Computed values

With r2SCAN+rVV10, we obtain for hexagonal BN (0001) grown on Cu (111) (remark: an idealized interface; this method failed its lab check) an inverse areal capacitance of the interface with ions free to relax of -1.9 m²/F and an interface contribution to EOT (relaxed ions) of -0.7 angstrom.